Calculated properties

Task: estimate the GGA-PBE result for rhombohedral GaIn<sub>3</sub>As<sub>2</sub>Sb<sub>2</sub> (R3m) (+1% uniaxial strain along [11-20]).
Answer: volume 31.6 Å³/atom

Q: What does EAM (force field) give for orthorhombic TaTi (Cmmm) (+1% biaxial strain in the (001) plane) (remark: without LO-TO splitting)?
A: The highest zone-center phonon frequency is 243 cm-1.

Q: What does mBJ give for rhombohedral GaScY<sub>2</sub>N<sub>4</sub> (R-3m)?
A: The mean electron effective mass is 0.42 m_e.

Q: What does r²SCAN give for orthorhombic PbGeH<sub>8</sub> (Amm2)?
A: The density of states within about 0.2 eV of the Fermi level is 0.140 states/eV per atom.